DFT results

crystal  symmetry  case  theory  surface formation energy [J m-2]
(101̄2) Er5 Ge3 N1 surface  P6₃/mcm  -  r2SCAN meta-GGA  1.38
(112̄) Ag16 Al15 B1 S24 Se8 surface  P1  -  r2SCAN meta-GGA  0.55
(100) Pt1 Te1 surface  P4₂/m  -  r²SCAN+rVV10  1.07
MoSi2-type Ti2Zn  I4/mmm  (101) surface  r2SCAN meta-GGA  2.10